[r2SCAN+rVV10 with HSE06 band edges] Bi(0001) on top of ZnO(10−10) (wurtzite structure): Schottky barrier Φn = 0.351 eV
[r2SCAN+rVV10] ScAuSn(110) with a TiAlN2(001) [rock salt (100)] overlayer, lattice match 2: minimum interfacial distance = 2.49 Å, interface dipole barrier = -2.62 eV